Computed values

Task: estimate the r2SCAN meta-GGA result for H at an interstitial site near the interface between (0001)-oriented 4H-SiC and its Al$_{2}$O$_{3}$ overlayer (3.8 Å from interface 2 on the amorphous Al$_{2}$O$_{3}$ side, C face (000$\bar{1}$) of 4H-SiC, q = +1: 2 O bonds, q = -1: 1 O bonds) (remark: one site in one model; shallow levels aren't counted; includes a wider rearrangement of the stack; involves a charge that breaks a bond of the interface's own; the H stays a proton, with its electrons on the stack's own atoms).
Answer: stable charge state at the VBM of 4H-SiC 1 e and lowest-formation-energy charge state at the 4H-SiC conduction band minimum -1 e

Q: What does HSE06 hybrid DFT give for an O vacancy with added N near the interface of nitrided SiO2 on the polar faces of 4H-SiC (d = 0.9 Å into nitrided a-SiO$_{2}$, interface 1 (4H-SiC Si face, (0001))) (remark: one site in one model; shallow levels aren't counted; its rebonding leaves an atom further out short of a bond)?
A: The stable charge state at the VBM of 4H-SiC is 1 e and the lowest-formation-energy charge state at the 4H-SiC conduction band minimum is -1 e.